Calculated properties

RhPd2In4 [I4/mmm], neutral C interstitial defect, 28 atoms/cell
functional: PBEsol
electronic density of states near the Fermi level (within about 0.4 eV): 0.444 states/eV per atom

MnBiS2Br [C2/m]
functional: r2SCAN
remark: not the ground state
maximum local spin moment: 4.546 μB

Eu2O2S [P-3m1], (10-11)-oriented surface, 11.9-Å-thick slab
functional: r2SCAN
work function Φ: 2.63 eV

NbOBr2 [P-1], sheet, 1 layer
functional: r2SCAN+D3(BJ)
electron effective mass m*: 0.65 m0

LaFeSn3 [I4mm], (1 0 0)-oriented surface, 4.7-Å-thick slab
functional: r2SCAN
work function Φ: 3.93 eV

In5GaS8 [I-4], neutral S vacancy (next to 4 In), 28-atom cell
functional: PBEsol
average outward movement of the atoms coordinating the defect site: -0.388 Å
max. displacement of host atoms: 0.853 Å

MgCu2SiSTe3 [Cm], I substituting for Te (site 1 of 2), 1 in 12
functional: r2SCAN+D4
total spin magnetic moment of the cell: 1 μB
maximum local spin moment: 0.199 μB

K2PbHfSe4 [P2/m], neutral Hf vacancy, 32-atom cell
functional: DD-RSH-CAM
calculated maximum bandgap in the neighbourhood of the Fermi energy: 1.794 eV

TaCo2 [Fd-3m]
functional: r2SCAN
electronic density of states near the Fermi level (within about 0.4 eV): 1.008 states/eV per atom
electron spin polarization in an energy window around EF: 4.54 %
maximum local spin moment: 1.460 μB

LaAuS2 [Pbcm], P substituting for S (5-fold site), 1 in 16
functional: r2SCAN
substitution energy: 2.55 eV

Zr2CrZn [P4/mmm], (1 1 0)-oriented surface, 6.9-Å-thick slab
functional: HSE06
work function Φ: 4.17 eV

Ta2WB2 [P4/mbm], (1 0 0)-oriented surface, 9.1-Å-thick slab
functional: vdW-DF3-opt1
calculated energy band gap: 0.00 eV

Sr2CaMoN4 [Pmn21], neutral Ca on the Sr site, 32-atom supercell, elemental reference states
functional: HSE06
formation energy: -0.33 eV

YScAs2O8 [I-4m2], neutral Y on the Sc site, 48 atoms/cell
functional: AM05
calculated maximum bandgap in the neighbourhood of the Fermi energy: 4.186 eV
calculated energy separation between the highest filled and lowest empty states: 4.186 eV

Bi3NbO7 [C2221], neutral Bi on the Nb site, 44 atoms/cell
functional: r2SCAN
average outward movement of the atoms coordinating the defect site: 0.093 Å
max. displacement of host atoms: 0.227 Å

Ba4SnF10 [I4/m]
functional: SevenNet-l3i5 (machine-learned potential)
bulk modulus B: 59 GPa

CuRh2Sn2 [Pmma]
functional: N12
electronic density of states near the Fermi level (within about 0.4 eV): 0.496 states/eV per atom

In2AlNP2 [Imm2], (010) surface, 7.9 Å film
functional: HSE06
CBM depth below vacuum: 4.03 eV

Fe5Si [P2/m]
functional: PBEsol+DMFT
max. long-lived d moment (PM state): 2.078 μB
instantaneous d-shell moment (maximum over sites): 2.454 μB

ordered NbSe0.25S2.75 [Pm]
functional: N12-SX
calculated energy band gap: 0.00 eV

Ti23PbAl8O4 [P4mm]
functional: HSE06
calculated energy separation between the highest filled and lowest empty states: 0.000 eV

La2TeH4 [R-3m], substitutional P impurity at the Te site, with 25% phosphorus
functional: rev-vdW-DF2+SOC
remark: doubtful: the moment doesn't fit the electron count, so bands are partly filled on this k-mesh
calculated maximum bandgap in the neighbourhood of the Fermi energy: 1.599 eV
calculated energy separation between the highest filled and lowest empty states: 0.000 eV

HfPt6Cu [P4/mmm], substitutional Zn impurity at the Cu site, 1 out of 4
functional: r2SCAN+rVV10
substitution energy: -1.10 eV

Li2Cd2In2Te5Se [P1]
functional: MACE-MPA-0 (machine-learned potential)
GH: 12.39 GPa
Young's modulus (Voigt–Reuss–Hill average): 32.36 GPa
maximum phonon frequency at Γ (simulation cell): 352.5 cm-1
formation energy referenced to the Cm phases of LiCdInSe3 and LiCdInTe3: -5.549 meV atom⁻¹
Hill-averaged Poisson ratio: 0.306
aggregate compressional wave velocity VP: 3.001 km s⁻¹